aqueous [Ta(O2)2(OH)(H2O)3] (dodecahedral, singlet, ligand bound by 4 O; ligand, in any protonation state: peroxide) was studied in B3LYP-D4/C-PCM with 12 explicit outer waters, where its avg. d(Ta–O_ligand) equals 2.010 Å, its mean tantalum–oxygen distance for coordinated OH⁻ equals 2.032 Å, its average Ta–O_w bond distance equals 2.206 Å, its hydrogen-bond number N_HB (donor: solute, acceptor: outer waters) equals 6 and its number of HOH···solute hydrogen bonds from the outer waters equals 5.
[Ta(H₂PO₂)(OH)₄(H₂O)] in aqueous solution (octahedral, singlet, ligand bound by 1 O; ligand, in any protonation state: hypophosphite) was studied in B3LYP-D4/C-PCM with 12 explicit outer waters, where its avg. d(Ta–O_ligand) equals 2.120 Å, its mean tantalum–oxygen distance for coordinated OH⁻ equals 1.929 Å, its average Ta–O_w bond distance equals 2.313 Å, its hydrogen-bond number N_HB (donor: solute, acceptor: outer waters) equals 5 and its number of HOH···solute hydrogen bonds from the outer waters equals 6.
[Ta(NO₂)(OH)₄(H₂O)] in aqueous solution (octahedral, singlet, ligand bound by 1 O; ligand, in any protonation state: nitrite) was studied in B3LYP-D4/C-PCM with 12 explicit outer waters, where its avg. d(Ta–O_ligand) equals 2.248 Å, its mean tantalum–oxygen distance for coordinated OH⁻ equals 1.923 Å, its average Ta–O_w bond distance equals 2.224 Å, its hydrogen-bond number N_HB (donor: solute, acceptor: outer waters) equals 6 and its number of HOH···solute hydrogen bonds from the outer waters equals 4.